Simulation summary

PBE gives rhombohedral Zr2Si in R-3m a DOS near EF (about ±0.2 eV) of 0.428 states/eV per atom, a Fermi-surface average of vF of 2.802 10⁵ m/s, a Voigt–Reuss–Hill shear modulus of 33.20 GPa, a modulus of elasticity (Hill average) of 89.26 GPa, a single-crystal elastic constant C11 of 117.5 GPa and a single-crystal elastic constant C12 of 85.97 GPa. PBE predicts that orthorhombic MoAg in Cmmm (+1.2% isotropic strain within the (010) plane) has a DOS near EF (about ±0.2 eV) of 0.683 states/eV per atom and a Fermi-surface average of vF of 5.593 10⁵ m/s.